- Ba₂SrMoO₆ (space group R3̄): DFT (r2SCAN) volumetric mass density 5.84 g/cm³, cohesive energy (E_coh) 5.72 eV atom⁻¹